Computed values

Task: estimate the HSE06 result for Cd2ZnTe2Se (Cm).
Answer: theoretical energy gap 1.6 eV